Calculations on cesium hexafluoroiodate(V) in #166 with DFT-r2SCAN yield a minimum optical phonon frequency ω_min at the Γ point (imaginary modes negative) of -79.05 cm⁻¹, a mean high-frequency relative permittivity of 2.206, a static refractive index n(0) averaged over directions of 1.485 and a Δn (n_e − n_o) of 0.005.
With DFT-r2SCAN, we obtain for ZnAl2B6 in #191 a density of states N(E) averaged over approximately E_F ± 0.2 eV of 0.091 states/eV per atom.